| crystal | case | method | remark | result |
|---|---|---|---|---|
| polar orthorhombic (Pca21) ZrO2 with Ga on 6.25% of the cation sites and F on 3.12% of the anion sites | fully relaxed Zr30Ga2O62F2 supercell, one special quasi-random structure | r2SCAN | not checked against measurements | a lattice parameter 5.302 angstrom; lattice parameter b 5.063 angstrom; lattice constant c 5.087 angstrom |
| monoclinic ZrO2 (P21/c) alloyed with Sr and Mo at 3.12% and 3.12% of the metal sites, respectively | fully relaxed Zr30SrMoO64 supercell, one special quasi-random structure | HSE06 | not checked against measurements | computed energy gap (counting any defect levels) 3.19 eV |
| SiHCl⁺ + H + 2e⁻ channel in electron ionization of gaseous SiH2Cl | - | B2GP-PLYP-D3(BJ)//ωB97X-D3(BJ) | not checked against measurements | 0 K thermochemical threshold energy 11.52 eV |
| the aqueous equilibrium [TeO(HO2)(OH)4]⁻ + H2O2 ⇌ [TeO(HO2)2(OH)3]⁻ + H2O | ligand, in any protonation state: peroxide | ωB97M-V/SMD//B3LYP-D4 with no outer waters | not checked against measurements, and ωB97M-V/SMD's mean absolute error on binding constants is 8.1 log units | log K_eq at 25 °C -0.6; standard Gibbs free energy change for the reaction at 25 °C 3.4 kJ/mol |